DFT results

With HSE06 hybrid DFT, we obtain for Lu<sub>3</sub>Zn<sub>2</sub>P<sub>3</sub>S<sub>2</sub> [R-3m, #166] a theoretical smallest direct gap of 2.16 eV.